{"compound": "W substituting for Co at the coincidence interface of Si-terminated CoSi2(111) with two sheets of graphene", "system": "one solute atom per 1.10 nm², matched at 3:7 surface cells, rotated by 10.9°, graphene strained by 0.1% and 0.1%", "method": "RPBE+D4", "remark": "the same calculation in r2SCAN missed its lab check; an idealized interface, with no sites tried inside the graphene", "Rice-Wang embrittlement energy per solute atom, signed negative for embrittlers and positive for cohesion enhancers, solute ending up on the CoSi₂ fracture surface [eV]": 0.15}
{"compound": "nickel at the coincidence-lattice interface of rhodium (111) with the tantalum-terminated (0001) face of WC-type TaN", "system": "A = 1.00 nm² per solute, coincidence lattice of 16:13 surface meshes, azimuthal rotation 13.9°, TaN strained by 1.5% and 1.5%", "method": "DFT-r2SCAN", "remark": "this method missed its lab check; an idealized interface, with no sites tried inside the TaN; the host has moments that may be an artifact; the conductor would break within itself first", "Rice-Wang embrittlement energy per solute atom, signed negative for embrittlers and positive for cohesion enhancers, solute ending up on the TaN fracture surface [eV]": -0.30, "segregation-induced change in W_sep per unit area (solute staying on the TaN fracture surface) [J m⁻²]": -0.05}
{"compound": "Si at the Ir(111)/α-Al₂O₃(0001) coincidence interface with Al-terminated α-Al₂O₃", "system": "A = 0.77 nm² per solute, coincidence lattice of 3:1 surface meshes, azimuthal rotation 30°, Al₂O₃ strained by -1.1% and -1.1%", "method": "DFT-r2SCAN", "remark": "this method missed its lab check; an idealized interface, with no sites tried inside the Al2O3; the cell's two interfaces act on each other across the thin layer", "effect of solute on work of separation, per solute atom, Rice-Wang (positive = cohesion-enhancing, negative = embrittling), Ir-side fracture surface carrying the solute [eV]": 0.58, "Δ(2γ_int), solute on the Ir fracture surface [J m⁻²]": 0.12}
{"compound": "Ga segregated at the Σ9 (114)[11̄0] symmetric tilt grain boundary in bcc Mo", "system": "area per solute atom of 0.84 nm²", "method": "DFT-r2SCAN", "remark": "only its sign was checked against measurements", "Rice-Wang change in cleavage work per impurity atom (negative when embrittling), impurity left in place on cleavage [eV]": -0.99, "change in ideal work of separation per area, solute remaining where cleavage leaves it [J m⁻²]": -0.19}
{"compound": "C interstitial at the (112)[11̄0] symmetric tilt GB in θ-CuAl₂", "system": "area per solute atom of 0.83 nm²", "method": "DFT-PBEsol", "remark": "not checked against measurements; may depend strongly on the coverage; the fracture surfaces are metastable", "Rice-Wang embrittlement energy per solute atom, signed negative for embrittlers and positive for cohesion enhancers, solute at its lowest-energy site on either fracture surface [eV]": -0.10}
{"compound": "substitutional Cl on an Mo site at the coincidence interface between tetragonal MoSi₂(110) and TiN(001)", "system": "A = 1.06 nm² per solute, coincidence lattice of 6:12 surface meshes, azimuthal rotation 1.7°, TiN strained by 2.7% and -3.8%", "method": "DFT-PBEsol", "remark": "the same calculation in r2SCAN missed its lab check; an idealized interface, with no sites tried inside the TiN; a lower, rearranged form on a fracture surface isn't counted", "Rice-Wang embrittlement energy per solute atom, signed negative for embrittlers and positive for cohesion enhancers, solute ending up on the MoSi₂ fracture surface [eV]": -1.87}
{"compound": "solute Si at the Σ9 (111)/(1̄1̄5) asymmetric grain boundary ([11̄0] tilt axis) in fcc copper", "system": "area per solute atom of 1.00 nm²", "method": "DFT-r2SCAN", "remark": "only its sign was checked against measurements", "Rice-Wang change in cleavage work per impurity atom (negative when embrittling), impurity left in place on cleavage [eV]": -0.15, "change in ideal work of separation per area, solute remaining where cleavage leaves it [J m⁻²]": -0.02}
{"compound": "Cu_Si at the CoSi₂(111)/Ti(0001) coincidence interface (Si-terminated CoSi₂)", "system": "areal solute density 1/0.86 nm⁻², commensurate 7:12 surface cells, θ = 10.9°, ε(Ti) = -2.2%, -2.2%", "method": "DFT-PBEsol", "remark": "the same calculation in r2SCAN missed its lab check; an idealized interface, with no sites tried inside the Ti; the partner has distorted; the interface was relaxed in a higher electronic state; the conductor would break within itself first", "effect of solute on work of separation, per solute atom, Rice-Wang (positive = cohesion-enhancing, negative = embrittling), Ti-side fracture surface carrying the solute [eV]": 0.38}
{"compound": "Ag→Al substitution (Ag in place of Al) at the Σ3 (111)[11̄0] symmetric tilt GB in CsCl-structure RhAl", "system": "area per solute atom of 0.61 nm²", "method": "DFT-PBEsol", "remark": "not checked against measurements; the fracture surfaces are metastable", "Rice-Wang embrittlement energy per solute atom, signed negative for embrittlers and positive for cohesion enhancers, solute at its lowest-energy site on either fracture surface [eV]": -0.25}
{"compound": "vanadium at the coincidence-lattice interface between the (111) face of Cu and the (0001) face of Ru", "system": "areal solute density 1/0.72 nm⁻², commensurate 13:12 surface cells, θ = 16.1°, ε(Ru) = -2.7%, -2.7%", "method": "DFT-PBEsol", "remark": "the same calculation in r2SCAN missed its lab check; an idealized interface, with no sites tried inside the Ru; the conductor would break within itself first", "effect of solute on work of separation, per solute atom, Rice-Wang (positive = cohesion-enhancing, negative = embrittling), Ru-side fracture surface carrying the solute [eV]": 0.46}
{"compound": "Cl substituting for Mo at the coincidence interface of tetragonal MoSi2(110) with O-terminated α-quartz SiO2(0001)", "system": "one solute atom per 1.59 nm², matched at 9:7 surface cells, rotated by 19°, SiO2 strained by 4.4% and 4%", "method": "RPBE", "remark": "the same calculation in r2SCAN missed its lab check; an idealized interface, with no sites tried inside the SiO2; the partner has distorted; a lower, rearranged form isn't counted; the conductor would break within itself first; the fracture surfaces are metastable; the bare oxygen-rich face may have a lower form", "Rice-Wang embrittlement energy per solute atom, signed negative for embrittlers and positive for cohesion enhancers, solute ending up on the MoSi₂ fracture surface [eV]": -1.20}
{"compound": "substitutional Mg on Si sites at the (112)[11̄0] symmetric tilt grain boundary of C11b-WSi₂", "system": "area per solute atom of 0.82 nm²", "method": "DFT-r2SCAN", "remark": "not checked against measurements", "Rice-Wang embrittlement energy per solute atom, signed negative for embrittlers and positive for cohesion enhancers, solute at its lowest-energy site on either fracture surface [eV]": -0.13, "change in the Griffith work of interfacial separation due to the solute (most stable site on either fracture surface) [J m⁻²]": -0.03, "fracture-surface segregation energy, lowest over the sites of both surfaces, relative to substitutional solute in bulk WSi₂ (negative = attractive) [eV]": -0.67}
{"compound": "interfacial Si at coincident Rh(111)/TiN(001)", "system": "A = 1.00 nm² per solute, coincidence lattice of 16:11 surface meshes, azimuthal rotation 4.3°, TiN strained by 2.4% and -0.8%", "method": "DFT-r2SCAN", "remark": "this method missed its lab check; an idealized interface, with no sites tried inside the TiN; the host has moments that may be an artifact", "effect of solute on work of separation, per solute atom, Rice-Wang (positive = cohesion-enhancing, negative = embrittling), Rh-side fracture surface carrying the solute [eV]": -0.38, "Δ(2γ_int), solute on the Rh fracture surface [J m⁻²]": -0.06}
{"compound": "Ti substituting for Si at the Σ5 (210)[001] symmetric tilt grain boundary in fluorite NiSi2", "system": "one solute atom per 1.30 nm²", "method": "DFT-r2SCAN", "remark": "not checked against measurements; the fracture surfaces are metastable; the cut leaves faces that lie above the crystal's plain ones", "Rice-Wang embrittlement energy per solute atom, signed negative for embrittlers and positive for cohesion enhancers, solute at its lowest-energy site on either fracture surface [eV]": 0.23, "change in the Griffith work of interfacial separation due to the solute (most stable site on either fracture surface) [J m⁻²]": 0.03, "fracture-surface segregation energy, lowest over the sites of both surfaces, relative to substitutional solute in bulk NiSi₂ (negative = attractive) [eV]": -0.49}
{"compound": "Cu solute atom in the Σ9 (114)/[11̄0] symmetric tilt GB of face-centred cubic Ir", "system": "area per solute atom of 1.25 nm²", "method": "DFT-PBEsol", "remark": "only its sign in r2SCAN was checked against measurements; the parted cell's thin grains changed as it relaxed", "Rice-Wang change in cleavage work per impurity atom (negative when embrittling), impurity left in place on cleavage [eV]": -0.36}
{"compound": "N at the Σ7 (321)[-111] symmetric tilt grain boundary in bcc W", "system": "one solute atom per 0.94 nm²", "method": "RPBE", "remark": "only its sign in r2SCAN was checked against measurements", "Rice-Wang embrittlement energy per solute atom, signed negative for embrittlers and positive for cohesion enhancers, solute at its lowest-energy site on either fracture surface [eV]": -1.29}
{"compound": "Ag at the coincidence interface of Mo(110) with N-terminated TiN(111)", "system": "one solute atom per 0.98 nm², matched at 14:13 surface cells, rotated by 0.8°, TiN strained by 0.2% and -2.7%", "method": "DFT-PBEsol", "remark": "the same calculation in r2SCAN missed its lab check; an idealized interface, with no sites tried inside the TiN; the fracture surfaces are metastable", "effect of solute on work of separation, per solute atom, Rice-Wang (positive = cohesion-enhancing, negative = embrittling), Mo-side fracture surface carrying the solute [eV]": -1.75}
{"compound": "Al occupying Co sites at the coincidence-lattice interface of B20-structured CoSi(001) against N-terminated TiN(111)", "system": "A = 1.15 nm² per solute, coincidence lattice of 6:15 surface meshes, azimuthal rotation 0°, TiN strained by 1.5% and -2.4%", "method": "RPBE", "remark": "the same calculation in r2SCAN missed its lab check; an idealized interface, with no sites tried inside the TiN; the host has moments that may be an artifact; the interface was relaxed in a higher electronic state", "Rice-Wang embrittlement energy per solute atom, signed negative for embrittlers and positive for cohesion enhancers, solute ending up on the TiN fracture surface [eV]": -0.57}
{"compound": "Sn atom at the [12̄10]-axis symmetric tilt grain boundary on the (101̄3) plane of hcp Ru", "system": "area per solute atom of 0.67 nm²", "method": "RPBE", "remark": "only its sign in r2SCAN was checked against measurements", "Rice-Wang change in cleavage work per impurity atom (negative when embrittling), impurity left in place on cleavage [eV]": -1.88}
{"compound": "nitrogen at the Σ5 (210)[001] symmetric tilt grain boundary in fcc gold", "system": "area per solute atom of 0.76 nm²", "method": "RPBE", "remark": "only its sign in r2SCAN was checked against measurements", "Rice-Wang embrittlement energy per solute atom, signed negative for embrittlers and positive for cohesion enhancers, solute at its lowest-energy site on either fracture surface [eV]": -0.67}
{"compound": "N at the coincidence interface of Ru(0001) with β-Si3N4(0001)", "system": "one solute atom per 1.58 nm², matched at 25:3 surface cells, rotated by 30°, Si3N4 strained by 2.6% and 2.6%", "method": "DFT-r2SCAN", "remark": "this method missed its lab check; an idealized interface, with no sites tried inside the Si3N4; the fracture surfaces are metastable; includes a transfer of charge that parted faces wouldn't have", "Rice-Wang embrittlement energy per solute atom, signed negative for embrittlers and positive for cohesion enhancers, solute ending up on the Si₃N₄ fracture surface [eV]": 1.72, "segregation-induced change in W_sep per unit area (solute staying on the Si₃N₄ fracture surface) [J m⁻²]": 0.17}
{"compound": "interfacial Ti replacing Al in the CSL-matched interface of NiAl(110) with a two-layer graphene stack", "system": "one solute atom per 1.04 nm², matched at 9:20 surface cells, rotated by 30°, graphene strained by 0.8% and -1.2%", "method": "r²SCAN+rVV10", "remark": "the same calculation in r2SCAN missed its lab check; an idealized interface, with no sites tried inside the graphene", "Rice-Wang embrittlement energy per solute atom, signed negative for embrittlers and positive for cohesion enhancers, solute ending up on the NiAl fracture surface [eV]": 0.01, "segregation-induced change in W_sep per unit area (solute staying on the NiAl fracture surface) [J m⁻²]": 0.00}
{"compound": "P at the coincidence interface of Ir(111) with N-terminated WC-type TaN(0001)", "system": "one solute atom per 1.02 nm², matched at 16:13 surface cells, rotated by 13.9°, TaN strained by 2.7% and 2.7%", "method": "RPBE", "remark": "the same calculation in r2SCAN missed its lab check; an idealized interface, with no sites tried inside the TaN; the fracture surfaces are metastable", "effect of solute on work of separation, per solute atom, Rice-Wang (positive = cohesion-enhancing, negative = embrittling), Ir-side fracture surface carrying the solute [eV]": -0.89}
{"compound": "Ti at the coincidence interface of Cu(111) with Mo(110)", "system": "one solute atom per 1.11 nm², matched at 10:8 surface cells, rotated by 5.3°, Mo strained by 0.3% and -1.7%", "method": "RPBE", "remark": "the same calculation in r2SCAN missed its lab check; an idealized interface, with no sites tried inside the Mo; the conductor would break within itself first", "effect of solute on work of separation, per solute atom, Rice-Wang (positive = cohesion-enhancing, negative = embrittling), Cu-side fracture surface carrying the solute [eV]": 0.49}
{"compound": "cobalt at the coincidence-lattice interface between the (111) face of Ir and the (0001) face of Ti", "system": "areal solute density 1/1.02 nm⁻², commensurate 16:13 surface cells, θ = 13.9°, ε(Ti) = 2.7%, 2.7%", "method": "RPBE", "remark": "the same calculation in r2SCAN missed its lab check; an idealized interface, with no sites tried inside the Ti; the interface's composition is only metastable; a lower structure may exist; the conductor would break within itself first", "effect of solute on work of separation, per solute atom, Rice-Wang (positive = cohesion-enhancing, negative = embrittling), Ir-side fracture surface carrying the solute [eV]": -0.07}
{"compound": "Al substituting for Ni at the Si-terminated NiSi₂(111)/N-terminated TiN(111) coincidence interface", "system": "A = 0.88 nm² per solute, coincidence lattice of 7:12 surface meshes, azimuthal rotation 10.9°, TiN strained by -2.8% and -2.8%", "method": "DFT-r2SCAN", "remark": "this method missed its lab check; an idealized interface, with no sites tried inside the TiN; may not be fully relaxed; the conductor would break within itself first; the fracture surfaces are metastable", "Rice-Wang embrittlement energy per solute atom, signed negative for embrittlers and positive for cohesion enhancers, solute ending up on the TiN fracture surface [eV]": -0.96, "segregation-induced change in W_sep per unit area (solute staying on the TiN fracture surface) [J m⁻²]": -0.17}
{"compound": "gold at the coincidence-lattice interface between Ru(0001) and the O-terminated (0001) face of α-quartz SiO₂", "system": "A = 0.82 nm² per solute, coincidence lattice of 13:4 surface meshes, azimuthal rotation 13.9°, SiO₂ strained by -0.9% and -0.9%", "method": "DFT-r2SCAN", "remark": "this method missed its lab check; an idealized interface, with no sites tried inside the SiO2; the fracture surfaces are metastable; the bare oxygen-rich face may have a lower form", "effect of solute on work of separation, per solute atom, Rice-Wang (positive = cohesion-enhancing, negative = embrittling), Ru-side fracture surface carrying the solute [eV]": -0.64, "Δ(2γ_int), solute on the Ru fracture surface [J m⁻²]": -0.12}
{"compound": "Ta-doped Σ7 (321)[1̄11] symmetric tilt grain boundary in fcc Rh", "system": "area per solute atom of 0.81 nm²", "method": "DFT-PBEsol", "remark": "only its sign in r2SCAN was checked against measurements", "Rice-Wang embrittlement energy per solute atom, signed negative for embrittlers and positive for cohesion enhancers, solute at its lowest-energy site on either fracture surface [eV]": -0.21}